[MACE-MPA-0 (machine-learned potential)] BaFeNiAl9 [No. 187], Fe_Al (q = 0) (next to 8 Al and 2 Fe), 24-atom supercell, referenced to the pure elements: defect formation energy = 0.95 eV